Ge1 O4 Ti1 [Cmmm] | r²SCAN | mean atomic volume: 10 Å³ per atom
KTiSe2 [R3m], -4.5% biaxial strain in the (0001) plane | PET-OMat-S (machine-learned potential) | mean atomic volume: 23 Å³ per atom
Ge1 O6 Si2 [C2], biaxially strained by +2.4% in the (010) plane | LDA | mean atomic volume: 12 Å³ per atom
Ag2 Br6 Se1 [Fm-3m] | LDA | mean atomic volume: 26 Å³ per atom